Compound, Symmetry, System, Theory, Remark, Result
orthorhombic Ni₄SiY, "Cmmm, #65", in the setting with a < b, DFT (r2SCAN), not checked against measurements, "open Fermi surface sheets as a percentage of total Fermi surface area 80 %; closed electron pockets, proportion of FS area 12 %; closed hole pocket share of the Fermi surface area 7 %"
FeB-type HfSi, Pnma, -, DFT (r2SCAN), not checked against measurements, "closed electron pockets, proportion of FS area 59 %; closed hole pocket share of the Fermi surface area 40 %"
cubic AgLi₂Sn, "F4̄3m, #216", -, DFT (r2SCAN), not checked against measurements, open Fermi surface sheets as a percentage of total Fermi surface area 92 %; closed hole pocket share of the Fermi surface area 8 %
cubic Rh₃Sc, "Pm3̄m, #221", -, DFT (r2SCAN), not checked against measurements, "open Fermi surface sheets as a percentage of total Fermi surface area 43 %; closed hole pocket share of the Fermi surface area 42 %; closed electron pockets, proportion of FS area 15 %"